Computed values

An ordered monolayer of the amine C4H11N (R-NH2 → RNH2*, R = butyl) on bare Cu(100) (3.94 molecules per nm², 1 per cell) was studied in BEEF-vdW on rev-vdW-DF2 geometries (remark: not checked against measurements), where its reaction energy per molecule (from the uncoated surface and the gas, negative if favourable) equals -0.55 eV and its work function of the uncoated surface equals 4.73 eV.